At the DFT (PBE) level, LiMgSn (P63/mmc, no. 194) (using the LiHgSn cell parameters) (remark: doubtful) shows a mean density of states in a window of roughly ±0.2 eV centred on E_F of 0.378 states/eV per atom.
According to MS2, NbWMo5 (Fmm2, no. 42) (uniaxial strain ε = +0.8% along [001]) has a mean density of states in a window of roughly ±0.2 eV centred on E_F of 0.500 states/eV per atom.
At the optB86b-vdW level, Pt2Al3 (P-3m1, no. 164) (biaxially strained by -2.4% in the (0001) plane) shows a mean density of states in a window of roughly ±0.2 eV centred on E_F of 0.171 states/eV per atom, an E_strained − E_unstrained of 16.09 meV atom⁻¹ and a mean in-plane stress σ_∥ (positive = tensile) of -6.974 GPa.
According to DFT (PBE), ordered In0.5GaAl0.5Se3 (R3, no. 146) (remark: doubtful) has a mean density of states in a window of roughly ±0.2 eV centred on E_F of 0.018 states/eV per atom.
At the LAK level, Co3Pt3Ni2 (Pmm2, no. 25) shows a mean density of states in a window of roughly ±0.2 eV centred on E_F of 0.825 states/eV per atom, a spin polarization near the Fermi level of -69.24 % and a maximum atom-resolved spin moment of 2.174 Bohr magnetons.
According to DFT (PBEsol), Ir3NiSi4 (R3, no. 146) (using the Co3NiSi4 cell parameters) has a mean density of states in a window of roughly ±0.2 eV centred on E_F of 0.242 states/eV per atom.
At the DFT (PBE) level, ordered TiSi0.5Ge0.5 (P2/m, no. 10) (-3.6% [100] uniaxial strain, lateral dimensions fixed) shows a mean density of states in a window of roughly ±0.2 eV centred on E_F of 0.559 states/eV per atom, an E_strained − E_unstrained of 12.21 meV atom⁻¹ and a uniaxial stress (+ tensile, − compressive) of -7.603 GPa.
According to DFT (PBEsol), Ni3Sn2Bi2 (Cm, no. 8) (+3% [100] uniaxial strain, lateral dimensions fixed) has a mean density of states in a window of roughly ±0.2 eV centred on E_F of 0.474 states/eV per atom, an E_strained − E_unstrained of 7.892 meV atom⁻¹ and a uniaxial stress (+ tensile, − compressive) of 4.311 GPa.
According to WC, NbMoRh6 (P-6m2) has a mean density of states in a window of roughly ±0.2 eV centred on E_F of 0.724 states/eV per atom.
According to DFT (PBEsol), NbTiSiGe (Pmmm) has a mean density of states in a window of roughly ±0.2 eV centred on E_F of 0.609 states/eV per atom and a ⟨v_F⟩ of 4.607 10⁵ m/s.
According to DFT-LDA, orthorhombic PtGe (biaxially strained by -0.8% in the (001) plane) has a mean density of states in a window of roughly ±0.2 eV centred on E_F of 0.265 states/eV per atom.
In experiments on Fe4N (Pm-3m), the ordered moment is 2.01 μB (E2_1 cubic, for Fe, 3c site). At the WC level, gamma′-Fe4N shows a mean density of states in a window of roughly ±0.2 eV centred on E_F of 1.319 states/eV per atom, a spin polarization near the Fermi level of -34.41 % and a maximum atom-resolved spin moment of 2.869 Bohr magnetons.
At the r2SCAN meta-GGA level, MnP-type WP (uniaxial strain ε = -1% along [100]) shows a mean density of states in a window of roughly ±0.2 eV centred on E_F of 0.375 states/eV per atom.
According to r2SCAN meta-GGA, AgSn (R-3m, no. 166) has a mean density of states in a window of roughly ±0.2 eV centred on E_F of 0.321 states/eV per atom and an E − E(P3m1) of -56.35 meV atom⁻¹.
At the DFT (PBE) level, TiW (Pm-3m) (+2.4% uniaxial strain along [111], other dimensions held) shows a mean density of states in a window of roughly ±0.2 eV centred on E_F of 1.737 states/eV per atom, a ⟨v_F⟩ of 4.290 10⁵ m/s, an E_strained − E_unstrained of 6.969 meV atom⁻¹ and a uniaxial stress (+ tensile, − compressive) of 6.099 GPa.
According to DFT (PBEsol), TaAl3 (P4/mmm, no. 123) has a mean density of states in a window of roughly ±0.2 eV centred on E_F of 0.413 states/eV per atom, a ⟨v_F⟩ of 5.904 10⁵ m/s, a ħω_p (directional average) of 5.725 eV, an in-plane Drude plasma frequency of 6.149 eV, a Drude plasma energy ħω_p along the c axis of 4.768 eV and a directionally averaged resistivity–mean free path product of 11.27 10⁻¹⁶ Ω m².
According to SCAN, ordered CoNiSi0.5Ge0.5 (P3m1, no. 156) has a mean density of states in a window of roughly ±0.2 eV centred on E_F of 0.480 states/eV per atom, a spin polarization near the Fermi level of -7.67 % and a maximum atom-resolved spin moment of 1.155 Bohr magnetons.
According to DFT-LDA, InB3N2P2 (P3m1) (on the lattice of GaB3N2P2) has a mean density of states in a window of roughly ±0.2 eV centred on E_F of 0.173 states/eV per atom.
According to SCAN, rock salt ZrC has a mean density of states in a window of roughly ±0.2 eV centred on E_F of 0.136 states/eV per atom, a ħω_p (directional average) of 3.243 eV and a directionally averaged resistivity–mean free path product of 31.84 10⁻¹⁶ Ω m².
According to DFT (PBE), Mg2ScTa (Pmm2, no. 25) (biaxially strained by +0.8% in the (001) plane) has a mean density of states in a window of roughly ±0.2 eV centred on E_F of 0.937 states/eV per atom.
According to DFT-LDA, TaWS4 (P-6m2, no. 187) (biaxially strained by -1% in the (0001) plane) has a mean density of states in a window of roughly ±0.2 eV centred on E_F of 0.388 states/eV per atom.
At the DFT (PBE) level, Ti3Nb (Imm2, no. 44) (biaxially strained by -1% in the (100) plane) shows a mean density of states in a window of roughly ±0.2 eV centred on E_F of 1.266 states/eV per atom, a ⟨v_F⟩ of 2.698 10⁵ m/s, an E_strained − E_unstrained of 3.226 meV atom⁻¹ and a mean in-plane stress σ_∥ (positive = tensile) of -2.549 GPa.
According to DFT (PBEsol), CoPd2Au2Cu (Pm) has a mean density of states in a window of roughly ±0.2 eV centred on E_F of 0.988 states/eV per atom, a spin polarization near the Fermi level of -64.27 % and a maximum atom-resolved spin moment of 1.994 Bohr magnetons.
According to DFT (PBE), AlPt2 (I4/mmm) has a mean density of states in a window of roughly ±0.2 eV centred on E_F of 0.383 states/eV per atom.
At the DFT (PBEsol) level, Hf4ZrCN4 (R3m, no. 160) (uniaxial strain ε = +2.4% along [1-100]) shows a mean density of states in a window of roughly ±0.2 eV centred on E_F of 0.296 states/eV per atom.
At the DFT (PBE) level, ordered Hf0.5Zr0.5N (P-6m2, no. 187) (biaxially strained by +3% in the (11-20) plane) shows a mean density of states in a window of roughly ±0.2 eV centred on E_F of 0.302 states/eV per atom and a mean in-plane stress σ_∥ (positive = tensile) of 14.62 GPa.
At the DFT (PBEsol) level, EuSrVO4 (I4mm) (-2% uniaxial strain along [100]) (remark: doubtful) shows a mean density of states in a window of roughly ±0.2 eV centred on E_F of 0.768 states/eV per atom and a spin polarization near the Fermi level of 90.45 %.
At the DFT (PBEsol) level, Ca2LaCP (P4mm) (+1.5% biaxial strain in the (001) plane) shows a mean density of states in a window of roughly ±0.2 eV centred on E_F of 0.155 states/eV per atom, an E_strained − E_unstrained of 2.419 meV atom⁻¹ and a mean in-plane stress σ_∥ (positive = tensile) of 0.998 GPa.
According to revPBE, rock-salt TiN (Fm-3m) has a mean density of states in a window of roughly ±0.2 eV centred on E_F of 0.408 states/eV per atom and a ⟨v_F⟩ of 7.226 10⁵ m/s.
According to DFT (PBEsol), ZrCoNiSi2 (I-4m2) has a mean density of states in a window of roughly ±0.2 eV centred on E_F of 0.706 states/eV per atom, a spin polarization near the Fermi level of 9.85 % and a maximum atom-resolved spin moment of 0.353 Bohr magnetons.
According to SCAN, WReO6 (P4/mmm, no. 123) (using the WMoO6 cell parameters) has a mean density of states in a window of roughly ±0.2 eV centred on E_F of 0.164 states/eV per atom.
At the DFT (PBEsol) level, cubic CaRuO3 (Pm-3m, no. 221) (using the SrRuO3 cell parameters) shows a mean density of states in a window of roughly ±0.2 eV centred on E_F of 0.457 states/eV per atom, a spin polarization near the Fermi level of 0.61 % and a maximum atom-resolved spin moment of 1.014 Bohr magnetons.